With r2SCAN, we obtain for Ir1 La2 Si1 (Amm2, orthorhombic) a small-sphere absorption in water over the 400–700 nm range of 16 μm²/μm³ and a small-sphere absorption in water over the 700–1350 nm range of 5.8 μm²/μm³.